Calculated properties

gallium niobium oxide GaNb₃O₉ (C2/c)
functional: GW (G0W0@HSE06)
calculated bandgap: 6.12 eV

pyrite-type MgTe2 (Pa-3)
functional: diffusion Monte Carlo on cohesion (with LDA's fixed nodes)
cohesive energy E_coh from diffusion quantum Monte Carlo: 2.84 eV atom⁻¹